First-principles data

- quartz (silicon(IV) oxide) (space group P3<sub>2</sub>21), (N<sub>O</sub> + N<sub>O</sub>) complex, charge -1, spin 1/2, about C1 symmetry, nucleus: N with 2 Si at 1.67 Å, part of the defect and with the most spin: r²SCAN on HSE06 geometries (remark: HSE06, which gave the structure, may spread the hole too far; in a test radical the isotropic part was over 25% off the all-electron value) ¹⁴N Fermi contact hyperfine constant 33.5 MHz, nitrogen-14 anisotropic hyperfine parameter (A∥ − a)/2 28.0 MHz
- LuPb3 (space group Pm-3m), r2SCAN structure: r²SCAN + spin-orbit coupling + Boltzmann transport with a constant mean free path (remark: the same calculation in r2SCAN missed its lab check) n<sub>H</sub>(295 K) from the magnitude of the mean Hall coefficient 0.683 ×10²² cm⁻³, Hall mobility per nm of mean free path at 295 K 6.49 cm² V⁻¹ s⁻¹
- Rh (space group Fm-3m), free-standing 0.66 nm thick (111) film, 3 atomic layers, with 8 F atoms/nm² adsorbed in an ordered layer on the top face, 300 K, current along [10-1], by projection on atomic spheres: DFT (r2SCAN) proportion of the total ballistic conductance G<sub>bal</sub> in the fluorine adlayer 1.4 %, ballistic conductance projected onto layer 1 from the top, normalized to the total 34.0 %, ballistic conductance projected onto layer 2 from the top, normalized to the total 33.4 %, ballistic conductance projected onto layer 3 from the top, normalized to the total 31.3 %
- gas-phase dissociative ionization e⁻ + SeH(SiMe3) → Se(SiMe3)⁺ + H + 2 e⁻: CCSD(T)//ωB97X-D3(BJ) (remark: not checked against measurements) reaction threshold energy from thermochemistry at 0 K 11.75 eV
- gaseous ZnEt(OSiH3), name: ethyl(siloxo)zinc: binary-encounter-Bethe (BEB) theory on Hartree-Fock orbitals with an ωB97M-V threshold (remark: not checked against measurements) maximum total electron ionization cross section σ<sub>max</sub> 13.2 Å², energy of the electron-impact ionisation cross-section maximum 79 eV
- the aqueous cleavage of the Ge-O bond of Ge(OH)2F-OGe(OH)3 (a cluster model of GeO2) by acid hydrolysis with H3O⁺, 3 further explicit waters, etchant at 1 mol/L, associative path: r²SCAN-D4/SMD//B3LYP-D4 (remark: this method missed its lab check; probably too high, as the hydronium must stay beside the bond) ΔG(TS4) vs. separated reactants (Ge–O cleavage, 25 °C) 42.4 kJ/mol, ΔG(separated reactants → product complex) at 25 °C 28.6 kJ/mol
- cleavage by aqueous HCl of the Ge–N bond in a Ge(OH)<sub>3</sub>-NHGe(OH)<sub>3</sub> cluster modeling the oxidized surface of germanium nitride, microsolvated by 3 additional H2O, c(preassociated etchant) = 1 mol/L, associative path: ωB97M-V/C-PCM//B3LYP-D4 (remark: this method missed its lab check) free energy of activation ΔG<sub>act</sub> (25 °C, max. rise from reactants or any prior minimum) 25.6 kJ/mol, log10 of the per-bond transition state theory rate in s⁻¹ at 25 °C with 1 M preformed etchant complex 8.3
- single Sc atom on freestanding monolayer h-BN with one B vacancy: RPBE on r²SCAN+rVV10 geometries (remark: not checked against measurements; leaving the opening costs more) through-plane migration barrier across the sheet from the landing site 2.08 eV
- MoN (space group Pnma), interstitial H, most stable site, H taken from H2 gas: RPBE on rescaled r²SCAN geometries (remark: not checked against measurements; the defect's cell may have distorted, which slightly raises its energy) E<sub>sol</sub> (no ZPE) 2.08 eV, heat of solution with the ZPE correction calculated in r2SCAN 2.20 eV
- wz-CoO(0001) with 5.7 bridging OH nm⁻², as a model of the native oxide on cobalt, reaction O-H* + HfCl4 → O-HfCl3* + HCl at a full inhibitor layer of aniline (bound by aniline + OH* → C6H6N* + H2O; 3.6 per nm²), less one molecule per cell,, A = 1.40 nm², P = 10 Pa: transition-state theory on rev-vdW-DF2//r²SCAN+rVV10 (remark: not checked against measurements; from a constrained structure, not a true saddle; the true top may be higher; this method nearly closes the oxide's gap; with estimated vibrations) Arrhenius activation energy for reaction from the adsorbed state (250 °C) 0.84 eV, log10[k(250 °C)/s⁻¹] for the adsorbed precursor state reacting 5.0, base-10 logarithm of the reactive sticking coefficient, 250 °C 0.0
- the aqueous oxidation of the Si-Si bond of Si(OH)3-SiH3 (a cluster model of silicon) by HOCl, 3 further explicit waters, etchant at 1 mol/L, one-step oxidation: ωB97M-V/SMD//B3LYP-D4 (remark: this method missed its lab check) ΔG<sub>RC</sub> relative to isolated reactants (T = 25 °C) 21.8 kJ/mol, Gibbs energy of the transition state relative to the separated reactants (2 Si-O bonds form, Si-Si breaks, O-Cl breaks and 3 H transfers, 25 °C) 75.5 kJ/mol, ΔG(separated reactants → product complex) at 25 °C -467.6 kJ/mol
- fcc Ir (space group Fm-3m), r2SCAN structure: r²SCAN + spin-orbit coupling + Boltzmann transport with a constant mean free path (remark: not checked against measurements) [ρ(B) − ρ(0)]/ρ(0) (orbital, B ⊥ J, mean of three axes, Bλ = 100 T nm) 0.31 %, [ρ(B) − ρ(0)]/ρ(0) (orbital, B ⊥ J, mean of three axes, Bλ = 1000 T nm) 13 %, orbital Δρ/ρ (B ∥ I, three-axis average, Bℓ = 100 T nm) 0.10 %, orbital Δρ/ρ (B ∥ I, three-axis average, Bℓ = 1000 T nm) 4.8 %
- solution-phase binding step Cl⁻ + [SnCl<sub>5</sub>(H<sub>2</sub>O)]⁻ ⇄ [SnCl<sub>6</sub>]²⁻ + H<sub>2</sub>O (solvent: water): ωB97M-V/SMD//B3LYP-D4 with 12 explicit outer waters (remark: this method missed its lab check; the method's mean absolute error on like measurements is 1.8 log units) log10 of the complex formation constant at 25 °C -3.2, Δ<sub>r</sub>G⦵(25 °C) 18.5 kJ/mol
- Si-N bond-breaking reaction in wet etching of silicon nitride (modeled as a Si(NHSiH<sub>3</sub>)<sub>3</sub>-NH<sub>2</sub> cluster) by aqueous OH⁻ with N(CH<sub>3</sub>)<sub>4</sub>⁺, microsolvated by 3 additional H2O, c(preassociated etchant) = 1 mol/L, associative path: PBE0-D3(BJ)/SMD//B3LYP-D4 (remark: this method missed its lab check; the change with temperature is unreliable; ωB97M-V's Si-N barriers are far below those from measured etch rates) log10 of the per-bond transition state theory rate in s⁻¹ at 80 °C with 1 M preformed etchant complex 3.6
- H interstitial in amorphous Sn-Zn-O (Sn:Zn = 1:2), -1 charge state, H–Zn bond lengths 1.61 Å and 1.97 Å, shortest H···O distance 2.71 Å: DFT (r2SCAN) (remark: a learned potential made the glass; this method's wavenumbers just missed their lab check) frequency of the highest harmonic H mode 1570 1/cm, net Bader charge of H -0.43 e
- loss of Cl from Al(CH<sub>3</sub>CH(CH<sub>2</sub>)CH<sub>3</sub>)2Cl* to form Al(CH<sub>3</sub>CH(CH<sub>2</sub>)CH<sub>3</sub>)2* + Cl* on the Al-terminated (110) facet of γ-phase TiAl: rev-vdW-DF2 TS Al···Cl distance (bond cleavage) 3.25 angstrom, absolute value of the transition-state imaginary frequency, frozen slab 44 1/cm, q<sub>Bader</sub>(ads) at the TS -1.30 e, ZPE difference between transition state and initial state 0.00 eV
- t-Hf<sub>0.5</sub>Zr<sub>0.5</sub>O<sub>2</sub> (001) slab in vacuum (P42/nmc, 8 cation layers), indexing cell 3.6 × 3.6 × 5.2 Å, alternate-plane Hf/Zr order, substitution per face: 2 × (2 F for one O) per 26 Å²: one-shot HSE06 on r²SCAN+rVV10 orbitals and geometries (remark: not checked against measurements; the film left that phase as it relaxed, and what it became depends on the search) excess energy normalised to surface area, averaged over both sides, taking the crystal and free HF and H<sub>2</sub>O at 0 K as zero -1.203 J/m2, total energy referenced to the monoclinic (P21/c) bulk crystal and isolated HF and H<sub>2</sub>O at T = 0 K -115.1 meV per cation, ΔE per O → 2 F exchange vs. the bare slab (HF in, H<sub>2</sub>O out, negative if favorable) -2.002 eV
- α-trisilicon tetranitride (space group P31c), point defect Ir<sub>Si</sub>, 6c site, 4 nitrogen neighbours, average distance 1.74 Å, chemical potentials fixed at the pure-element values: rev-vdW-DF2 with HSE06 band edges (remark: not checked against measurements) formation energy with the Fermi level at midgap 7.30 eV, equilibrium charge state for a mid-gap Fermi level 0.00 e
- p(2×2) asymmetric-dimer model of clean Si(100), one impact of a neutral 50 eV Ar atom, incident at 30° from the normal, on a line that passes 0.40 Å from Si 0.7 Å below the top and 1.33 Å from Si 1.4 Å below the top, slab at 0 K, depths below the host's highest atom, negative above it: r²SCAN molecular dynamics (remark: one trajectory, not a mean) change in potential energy ΔU at t = 23.2 fs 20.62 eV, change in potential energy ΔU at t = 30 fs 6.75 eV, change in potential energy ΔU at t = 73.4 fs 18.84 eV, change in potential energy ΔU at t = 121.5 fs 25.61 eV, change in potential energy ΔU at t = 156 fs 22.96 eV, change in potential energy ΔU at t = 201.6 fs 18.95 eV
- vapor-phase conversion of IrCl3 and Zn(C2H5)2 into Ir(C2H5)Cl2 and Zn(C2H5)Cl by exchange of ligands: PW6B95-D3(BJ)//ωB97X-D3(BJ) (remark: not checked against measurements; strong spin-orbit coupling is left out) activation enthalpy at 298 K relative to the separated reactants on the triplet surface -60.1 kJ/mol
- Re (rhenium) (space group P6<sub>3</sub>/mmc), Al solute atom at an Re lattice site near the I2 SF on (0001): PBEsol on r²SCAN geometries (remark: not checked against measurements; the reference site may not be converged) E<sub>seg</sub> at the site nearest the fault plane, negative for binding 0.053 eV, E<sub>seg</sub> at the most stable site near the fault, negative for binding -0.052 eV
- heavily doped SiGe (F-43m) with 3.12% substitution of Ge by Tl ([Tl] = 7.3×10²⁰ cm⁻³), ordered alloy, periodic dopants in charge state q = 0, undoped lattice parameters from r2SCAN: DFT (r2SCAN) (remark: not checked against measurements) Δ(E<sub>V</sub> − E<sub>F</sub>) due to SOC for the undoped host with rigid bands at the same hole concentration p 0.055 eV
- AlN (aluminium nitride), (V<sub>Al</sub> + H<sub>i</sub>) complex, charge +1, spin 3/2, about Cs symmetry, nucleus: H with 1 N at 1.02 Å, part of the defect, 2.61 Å from the atom with the most spin: r²SCAN on HSE06 geometries (remark: a state with opposed spins is lower; the ground state is unsure) ¹H Fermi contact coupling 0.58 MHz, ¹H dipolar hyperfine coupling T (A∥ = a<sub>iso</sub> + 2T) 2.05 MHz, Voronoi spin population of the atom 0.043 electrons
- Al<sub>3</sub>Sc (scandium trialuminide) (space group Pm-3m), γ-line for a rigid shift of 1/6[11-2] on the (111) plane, glide-plane interlayer distance 2.29 Å, compressed 3% perpendicular to the slip plane, enthalpy at that constant normal stress: RPBE on r²SCAN geometries (remark: not checked against measurements) unstable stacking-fault energy, relaxed only along the normal 641 mJ/m², generalised stacking fault energy at complete slip, with relaxation restricted to the normal direction 601 mJ/m²
- monoclinic HfO2 (space group P21/c), interstitial Mo, net spin 1 μB at charge -1 and 0 μB at charge -2: hybrid DFT (HSE06) (remark: such energies were too low in their lab check) Franck-Condon photoionization energy for electron release from charge -2 1.34 eV
- gas-phase dissociative ionization e⁻ + C3H8 → iPr + H⁺ + 2 e⁻, parent molecule: propane: ωB97M-V//ωB97X-D3(BJ) reaction threshold energy from thermochemistry at 0 K 17.58 eV
- In-Ga-Zn oxide (amorphous, 1:1:4 metal atomic ratio), O atom (neighbours Zn at 1.94 Å (which has 4 O), Zn at 1.95 Å (4 O), Zn at 2.01 Å (4 O), Zn at 2.02 Å (3 O); 2.6 Å from the defect) at an O vacancy (charge 0; the missing O was bonded to 1 In and 3 Zn; nearest metals Zn at 1.5 Å, Zn at 1.7 Å, In at 1.9 Å, Zn at 2.5 Å and Zn at 3.6 Å), broadening width 1 eV, energies corrected to reproduce the experimental peak in ZnO: LAK with a full core hole on r²SCAN geometries (remark: not checked against measurements; a learned potential made the glass) X-ray absorption cross section at the single peak of the oxygen K edge 1.08 Mb
- adsorbed CH<sub>2</sub>CCHCCH on Mo(321): rev-vdW-DF2 (remark: this method missed its lab check on binding energies) adsorption free energy in the harmonic approximation at 200 °C and 10 Pa -4.45 eV, adsorption free energy in the harmonic approximation at 300 °C and 10 Pa -4.13 eV, adsorption free energy in the harmonic approximation at 400 °C and 10 Pa -3.82 eV
- bare W(100), one impact of a neutral 25 eV He atom, incident along the normal, on a line that passes 0.42 Å from W at the top and 1.76 Å from W 1.5 Å below the top, slab at 0 K, depths below the host's highest atom, negative above it: r²SCAN molecular dynamics (remark: one trajectory, not a mean) kinetic energy carried by the projectile 0.4 fs into the trajectory 24.98 eV, kinetic energy carried by the projectile 2.2 fs into the trajectory 24.91 eV, kinetic energy carried by the projectile 4.1 fs into the trajectory 24.76 eV, kinetic energy carried by the projectile 6 fs into the trajectory 23.50 eV, kinetic energy carried by the projectile 8.5 fs into the trajectory 3.73 eV, kinetic energy carried by the projectile 11 fs into the trajectory 20.84 eV
- NO adsorbed on Ru(10-15): rev-vdW-DF2 (remark: this method missed its lab check on binding energies) adsorption free energy in the harmonic approximation at 200 °C and 10 Pa -1.96 eV, adsorption free energy in the harmonic approximation at 300 °C and 10 Pa -1.70 eV, adsorption free energy in the harmonic approximation at 400 °C and 10 Pa -1.44 eV
- reaction AlH3(N(CH3)3)* → AlH2(N(CH3)3)* + H* on Al/Ni-terminated NiAl(110) precovered with 1.2 acac per nm², 1.64 nm² cell, acac: acetylacetonate: rev-vdW-DF2 (remark: this method missed its lab check on clean surfaces' barriers; the clean surface's cell may differ in width) change in apparent activation energy relative to the clean surface, both measured from the gas phase 0.02 eV
- 4H-carborundum, (B<sub>C</sub> + C<sub>i</sub>) complex, 4H polytype, charge -1, Cs symmetry, local vibrational mode: the 3rd highest of 3 found about its light atoms, in a phonon gap: RPBE at r²SCAN's lattice (remark: its lab check passed, but had no case like this) vibrational frequency in the harmonic approximation 640 1/cm